Simulation summary

formula & functional & equivalent SiO₂ thickness [nm] \\
\hline
F on a 3-fold site next to a pair of Sc atoms in a 3 nm HfO$_2$ film over a 1 nm SiO$_2$ interfacial layer with a +0.2 V dipole layer & PBEsol & 1.68 \\